DFT results

Ga5P4Sb [I-4m2]
functional: HSE06 hybrid DFT
computed bandgap: 1.47 eV

Ac₂SeSCl₂ [P-4m2, no. 115]
functional: RS-DDH
computed bandgap: 4.93 eV

CsIF₆ (cesium hexafluoroiodate(V)) [R-3, no. 148], (10-10) plane strained biaxially by +2%, remaining dimensions unchanged
functional: HSE06 hybrid DFT
computed bandgap: 5.31 eV

SnGaSe₃ [P-31m, no. 162]
functional: HSE12s
computed bandgap: 0.56 eV